outward diffusion of N at the Mo/Si-terminated tetragonal MoSi2(110) surface, the most weakly bound atom of an adsorbed layer of 9.3 N atoms/nm² (5 per cell), with the others left on the surface, from its most stable site 2.15 to 4.3 Å deep to that up to 2.15 Å deep
functional: rev-vdW-DF2
remark: not checked against measurements; the layer reconstructs the surface, and other reconstructions may be lower
overall barrier height excluding zero-point energy: 0.91 eV
zero-point energy correction to the barrier: -0.03 eV
prefactor of the rate constant at 300 °C: 9.4e+12 s⁻¹

amorphous indium zinc oxide with an atomic In:Zn ratio of 1:2, H atom (of a hydroxyl; nearest O at 1.005 and 1.61 Å; its O has In at 2.15 Å (which has 6 O), In at 2.16 Å (5 O)) at interstitial H (charge +1; as a hydroxyl; nearest metals Zn at 2.2 Å, In at 2.5 Å, In at 2.7 Å, Zn at 2.8 Å and Zn at 2.9 Å)
functional: LAK on r2SCAN geometries
remark: such values missed their lab check, which had only other elements; a learned potential made the glass
²H quadrupole coupling C_Q (eQV_zz/h): 0.175 MHz
quadrupole asymmetry parameter η: 0.15

β-Si3N4(0001) surface with 6.0 NH2/nm² and 6.0 NH/nm², reaction N-TaCl4* + N2H4 → N-TaCl3(NHNH2)* + HCl (co-reactant's ligand exchange; following N-H* + TaCl5 → N-TaCl4* + HCl; the grafted Ta is bonded to one N of the surface; one surface proton has also moved), 1.50 nm² cell
functional: HSE06-D3(BJ)//r2SCAN+rVV10
remark: r2SCAN+rVV10 missed its lab check on barriers; a higher saddle may lie on the way; other bonds change too; the path ends above the lowest product, and the step's own rise may be far lower
maximum rise in energy from any state to a later one on the full reaction and desorption profile: 2.18 eV

cubic SrTiO3 (Pm-3m) with Sn on 3.7% of the Ti sites (6.2×10²⁰ cm⁻³), periodic array of neutral dopants, at the undoped r2SCAN lattice
functional: r²SCAN
remark: not checked against measurements; forms that distort the whole host were lower
average linear lattice strain if the cell were allowed to relax: 0.150 %
linear lattice strain per unit dopant concentration: 2.42 Å3
calculated lattice-strain component of ΔEg upon doping: -0.010 eV

CH3CCHC(CH2)O* → CH3CCHCCH2* + O* step on the (101) face of Al/Cu-terminated θ-CuAl2
functional: r2SCAN+rVV10//rev-vdW-DF2
remark: not checked against measurements
energy change of the surface reaction, each species adsorbed on its own: -1.12 eV

gaseous MnCp(CO)(NCMe), name: (acetonitrile)(carbonyl)(cyclopentadienyl)manganese
functional: ωB97M-V without VV10//ωB97X-D3(BJ)
remark: a ground state's spin is unsure
dipole moment μ: 7.34 D

amorphous SiO2 slab bearing 4.1 OH per square nanometer of surface, band of the N-C stretch of CH3 bonded to N (mixed with the C-C stretch of CH3 bonded to C; the lower in wavenumber of 2 such; one mode per cell) at the reacting site before the step (O)2Hf(NEtMe)2* + H2O → (O)2Hf(NEtMe)(OH)* + HNEtMe (earlier: Hf(NEtMe)4 binds at O-H and loses NEtMe as HNEtMe, then the grafted group loses NEtMe as HNEtMe to another O-H), 1.5 nm² cell
functional: PBEsol
remark: not checked against measurements; one small patch, and a learned potential made the glass; rough, from few k-points
IR intensity per cell summed over both in-plane directions: 200 km/mol

reaction [Au(NH2OH)(H2O)]⁺ + NH2OH ⇌ [Au(NH2OH)2]⁺ + H2O in aqueous solution, ligand, in any protonation state: hydroxylamine
functional: ωB97M-V/SMD//B3LYP-D4 with 12 explicit outer waters
remark: this method missed its lab check; the method's mean absolute error on like measurements is 2.5 log units
log K for binding at 25 °C: 7.0
standard reaction free energy ΔG° at 25 °C: -39.8 kJ mol⁻¹

a-InGaZnO4 (low density, 4.75 g/cc), O atom (bonded to 2 In, 1 Ga and 1 Zn; 3.28 Å from the defect) at two interstitial H from a split H2 (charge 0; as one H on metal and a hydroxyl; the metals nearest to either H are Zn at 1.6 Å, Ga at 2.5 Å, Zn at 2.5 Å, Ga at 3.2 Å and In at 3.7 Å)
functional: r²SCAN
remark: such values missed their lab check; a learned potential made the glass
¹⁷O quadrupolar coupling constant C_Q: -3.69 MHz
quadrupole asymmetry parameter η: 0.55

polar orthorhombic (Pca21) ZrO2 with Gd on 12.5% of the cation sites and F on 6.25% of the anion sites, stress-free, one quasi-random Zr28Gd4O60F4 cell, lowest unconstrained path found for polarization reversal in 32 formula units
functional: r²SCAN
remark: not checked against measurements
polarisation switching barrier: 40.3 meV per formula unit

GaN in the NaCl (B1) structure containing 2.08% lithium and 4.17% hafnium on the metal sites, stress-free, one quasi-random Ga45Hf2LiN48 cell
functional: r2SCAN+rVV10
effective coordination of N atoms: 5.9
mean bond length around N: 2.112 Å

supported Sb_4 cluster on bare GaAs(110), lowest form found, unreacted with the surface
functional: HSE06+D3(BJ)//r2SCAN+rVV10
remark: the same calculation in r2SCAN+rVV10 missed its lab check
Eb/n relative to isolated adatoms (positive = attractive): 0.96 eV
cluster binding energy per atom with respect to atoms in vacuum (> 0 if bound): 3.04 eV
E_2 + E_2 − EN (adsorbed clusters, N the total number of atoms): 2.02 eV